Task: estimate the r2SCAN+D3(BJ) result for Pb2MgSeTe2 in P3m1 (at 3 GPa).
Answer: C33 92.84 GPa, C44 46.75 GPa, Poisson's ratio (Hill) 0.297, longitudinal wave velocity of the polycrystalline aggregate 3.683 km/s, transverse wave speed c_T in a polycrystalline solid 1.978 km/s and elastic-constant Debye temperature T_D 216.9 K

Task: estimate the PBE+D3(BJ) result for MoOS in P4/nmm, #129.
Answer: C33 73.97 GPa and C44 4.21 GPa